KNaBiNbO6 (F-43m) by revTPSS => mean electron mass 0.25 m_e
fcc cobalt by PBEsol => lattice constant a 3.469 Å, density 9.378 g/cm³, mean distance to the nearest neighbour 2.453 Å, mean distance from Co to its 12 nearest neighbours 2.453 Å; vs lab value: a = 3.544 Å (fcc, high-temperature phase), density 8.7 g/cm³ (β, 293 K)
TiOCl (titanium(III) oxychloride) (Pmmn), 2D sheet, 1 layer by r²SCAN+D3(BJ) => work function 5.1 eV
AgCuSn, slab cut parallel to the (001) plane, about 13 Å thick, with Au for the outermost Sn by PBEsol+D3(BJ) => density of states within about 0.2 eV of the Fermi level 0.397 states/eV per atom
GeSiO4 (C2221) by HSE06@PBE => calculated widest gap near the Fermi level 6.398 eV, calculated gap between filled and empty levels 6.398 eV
Sn3SiGe4 (P-43m) by PBEsol => density of states within about 0.4 eV of the Fermi level 0.066 states/eV per atom, shear modulus (Hill average) 35.61 GPa, Young's modulus (Hill average) 88.85 GPa, energy of mixing from SiGe and SnGe in the F-43m structure 27.09 meV/atom, Poisson's ratio (Hill average) 0.248, Vickers hardness (empirical estimate) 5.377 GPa
Fe2O3 (iron(III) oxide) (R-3c), (10-11) face, 7.8 Å film by rigid-ion Morse (force field) => surface energy 4.2 J/m2; vs lab value: Fe2O3 (haematite, R-3c): mean surface energy 1.357 J/m² (surface free energy in vacuo)
tr6-calcium disilicide, Na_Ca center, 1 in 8 by r2SCAN => density of states within about 0.4 eV of the Fermi level 0.125 states/eV per atom
CoAuAl3 (P3m1), (11-20) face, 4.1 Å film by PET-OMat-S (machine-learned potential) => surface energy 1.3 J/m2
Si3Ge2Sn (P3m1), (11-20) face, 6.0 Å film, hydrogen-capped by PBEsol => surface energy relative to the bulk and H2 molecules 0.216 J/m²
Li4I3Cl (Pm-3m) by PBEsol (remark: doubtful: the cell and its end members may not have kept one structure) => energy of mixing from LiCl and LiI in the Fm-3m structure 52.59 meV/atom
In3GaTe2Se2 (P3m1), Cd_In center (next to 1 In and 3 Te), 1 in 12 by PBE+D3(BJ) => substitution energy 0.6 eV